Simulation summary

Compound & Case & Method & Remark & Result \\
\hline
gaseous Mo(CH3CH(CH3)O)F5 & - & ωB97X-D3(BJ) & - & electric dipole moment 5.73 D \\
gaseous RuH(SiH3)(acac)2(CO) & acac: acetylacetonate & ωB97X-D3(BJ) & a species has a lower, rearranged form & electric dipole moment 3.92 D \\
gaseous Y(triaz)3 & triaz: 1,3-diisopropyltriazenido & PBE0-D3(BJ) & - & molecular dipole moment 0.00 D; ε$_{HOMO}$ -6.14 eV; calculated frontier orbital energy gap 5.11 eV; zero-point vibrational energy (ZPVE) 1603.7 kJ mol⁻¹; absolute entropy at 298 K (standard state) 909 J/(mol K); strongest infrared absorption peak, harmonic wavenumber 1397 cm⁻¹ \\
an isolated pair of neutral Cs and W atoms & lowest electronic state found, positive if the W end is positive & scalar-relativistic r2SCAN & - & dipole moment at a separation of 2.6 Å -7.17 D; dipole moment at a separation of 2.8 Å -7.72 D \\